Task: estimate the PBE0@PBE result for orthorhombic LiInSe2(010) surface (t_film = 4.3 Å).
Answer: electron affinity 3.38 eV

Q: What does PBE+D3(BJ) give for the (100) surface of K2HgO2 (space group I4/mmm) (3.9 Å film)?
A: The electron affinity is 0.91 eV.

Task: estimate the PBE result for CdSiCTe(11-20) surface (space group P3m1, #156) (t_film = 5.8 Å).
Answer: electron affinity 4.29 eV

Task: estimate the LDA result for the (110) surface of MgZnO2 (space group P4/mmm) (6.4 Å film).
Answer: electron affinity 3.54 eV

Q: What does PBEsol give for hexagonal InGaO3(10-10) surface (t_film = 8.6 Å)?
A: The electron affinity is 5.00 eV.

Q: What does HSE03 give for GeSi2N4(010) surface (space group P21/m, #11) (t_film = 7.4 Å)?
A: The electron affinity is 4.50 eV.

Q: What does PBE give for the (11-20) surface of SnGe2SeTe2 (space group P3m1) (8.3 Å film)?
A: The electron affinity is 4.00 eV.

Task: estimate the PBEsol+D3(BJ)+SOC result for a two-dimensional structure of BiSbSeTe2 (space group R3m, #160) (1-layer slab).
Answer: electron affinity 4.75 eV

Task: estimate the PBE result for the (110) surface of SnGe (space group F-43m) (8.8 Å film, hydrogen-capped).
Answer: electron affinity 3.97 eV

Task: estimate the LAK result for ordered CdSe0.5Te0.5(11-20) surface (space group P3m1, #156) (t_film = 11.3 Å).
Answer: electron affinity 3.98 eV

Task: estimate the SCAN result for YOCl(101) surface (space group P4/nmm, #129) (t_film = 9.9 Å).
Answer: electron affinity 1.78 eV

Q: What does PBEsol give for a two-dimensional structure of WMoS2Se2 (space group Cm, #8) (1-layer slab)?
A: The electron affinity is 4.01 eV.

Task: estimate the PBE result for ordered AlP0.2As0.8(11-20) surface (space group R3m, #160) (t_film = 6.0 Å).
Answer: electron affinity 5.04 eV

Q: What does r2SCAN+rVV10 give for a two-dimensional structure of HfZrN2I2 (space group R3m, #160) (1-layer slab) (remark: doubtful)?
A: The electron affinity is 4.24 eV.

Q: What does optB86b-vdW give for a two-dimensional structure of Hf3Se5S?
A: The electron affinity is 5.64 eV.

Q: What does PBE give for a two-dimensional structure of Nb2W2Te3Se5 (remark: doubtful)?
A: The electron affinity is 5.16 eV.

Task: estimate the PBE+D3 result for a sheet of CaCdBr4 (space group P2/m) (3 layers).
Answer: electron affinity 4.17 eV

Task: estimate the HSEsol result for ordered HgS0.5Se0.5(11-20) surface (space group P3m1, #156) (t_film = 6.5 Å).
Answer: electron affinity 4.46 eV

Task: estimate the WC result for the (001) surface of CdSe2O5 (space group C2/c) (13.1 Å film).
Answer: electron affinity 3.56 eV

Task: estimate the LDA result for BeCdHgSe3(11-20) surface (space group P3m1, #156) (t_film = 8.1 Å).
Answer: electron affinity 4.64 eV

Task: estimate the SCAN result for a slab model of the (001) surface of PbSe (approximately 9 Å thick, with Sn on the outermost Pb sites).
Answer: electron affinity 3.96 eV

In the lab, ZnO (P63mc) shows an electron affinity of 4.2 eV (approximate value).
Task: estimate the r2SCAN result for BCT-ZnO(110) surface (t_film = 5.9 Å).
Answer: electron affinity 4.61 eV

Q: What does HSE06 give for the (11-20) surface of CuPt-ordered In2PAs (space group R3m) (8.4 Å film)?
A: The electron affinity is 3.71 eV.

Q: What does PBE give for the neutral Te vacancy (V_Te) (next to 1 Sb and 2 Sc) in a sheet of Bi2ScSbSe2Te4 (supercell size: 20 atoms)?
A: The electron affinity is 4.52 eV.

Q: What does PBEsol+D3 give for the (11-20) surface of InGaSb2 (space group P3m1) (6.8 Å film)?
A: The electron affinity is 4.40 eV.

Task: estimate the PBE+D3(BJ) result for a two-dimensional structure of ordered WS1.5Te0.5 (space group Pmc21, #26) (1-layer slab) (remark: doubtful).
Answer: electron affinity 3.21 eV

Q: What does PBEsol give for a two-dimensional structure of BiSbTe3?
A: The electron affinity is 4.36 eV.

Task: estimate the WC result for In2GaAs2Sb(010) surface (space group Imm2, #44) (t_film = 19.3 Å).
Answer: electron affinity 4.26 eV

Task: estimate the SCAN result for GaPO4(100) surface (space group I-4, #82) (t_film = 4.9 Å).
Answer: electron affinity 5.09 eV

Task: estimate the PBE0@PBE result for a two-dimensional structure of AlGa5Se5S (remark: doubtful).
Answer: electron affinity 3.00 eV

Task: estimate the PBE0@PBE result for a two-dimensional structure of InTe.
Answer: electron affinity 3.08 eV

Task: estimate the r2SCAN+D3(BJ)-ATM result for a (110) slab of argutite (GeO2) (t_film = 12.5 Å).
Answer: electron affinity 5.96 eV